Within rev-vdW-DF2, Si-terminated NbSi₂(101̄2) with an adsorbed B atom (remark: this method missed its lab check) is found to have a formation energy relative to BH₃(g) and H₂(g) of -1.17 eV.